Computed values

the reaction AlH(CH3)2* → Al(CH3)2* + H* on Al-terminated Al3Ti(110) precovered with 10.0 Cl per nm² (1.4 nm² cell) was studied in rev-vdW-DF2 (remark: the layer has a lower arrangement that the search missed; the barrier may be far too high, as the path may not begin at the reactant's lowest pose; the saddle has no imaginary mode on a rigid slab; the surface itself rearranges; may include a further rebuilding of the surface), where its breaking Al-H bond distance at the TS equals 2.02 Å, its Q_ads^TS (Bader, net) equals 0.05 e and its zero-point energy correction to the forward activation energy equals -0.01 eV.